Computed values

GGA-PBE predicts that AgLiCl2 (Pmn2_1, #31) (under +0.5% of biaxial strain in the (001) plane) has a cell parameter a of 4.095 Å, a cell parameter along the b axis of 7.238 Å and a cell parameter along the c axis of 6.544 Å.

r²SCAN predicts that the (11-20) CdMgAsCl surface (P3m1, #156) (4.4 Å film) has an EA of 3.91 eV.